ottemannite Sn<sub>2</sub>S<sub>3</sub> in Pnma was studied in r2SCAN meta-GGA, where its slope of the VB edge energy vs. temperature at T = 300 K in a fixed cell equals 0.16 meV/K, its zero-point renormalization of the valence band maximum at fixed lattice parameters equals 52 meV and its valence band edge shift at 300 K (fixed lattice) equals 88 meV.